Computed values

wurtzite AlN(0001) slab between two HfN(110) contacts held at equal potential, 8 cation planes thick, rock-salt HfN strained to fit the film, abrupt single-domain model, at the interface that the polarization points away from
functional: r²SCAN+rVV10
remark: not checked against measurements
areal density of contacts from the film's N to the electrode's Hf: 13.2 per nm²
shortest length of contacts from the film's N to the electrode's Hf: 2.10 Å
mean length of contacts from the film's N to the electrode's Hf: 2.37 Å
areal density of contacts from the film's Al to the electrode's Hf: 19.2 per nm²
shortest length of contacts from the film's Al to the electrode's Hf: 2.72 Å
mean length of contacts from the film's Al to the electrode's Hf: 3.16 Å